{"formula": "fcc Cu Σ9 (221)[1-10] symmetrical tilt grain boundary containing Sc", "case": "solute in place of Cu, solute density per area 2.61 nm⁻²", "xc": "DFT (r2SCAN)", "remark": "the solute changed the boundary's structure", "shortest scandium-copper distance [Å]": 2.47, "Q_Bader of solute Sc [e]": 1.58, "change in grain boundary normal expansion with respect to the clean boundary [Å]": 0.17}